Crystal, Space group, Case, Theory, Remark, Calculated largest energy gap near the Fermi level [eV], Calculated energy gap between occupied and unoccupied states [eV]
triclinic AgSe2O5, #2, "neutral point defect Cu_i, 32-atom supercell", PBEsol+D3(BJ), doubtful: a label or description may not fit the structure that was computed, 1.204, 0.025